Calculations on tetragonal magnesium tantalate (P4$_{2}$/mnm) with r²SCAN yield a net magnetic moment μ of 0.00 μB per atom.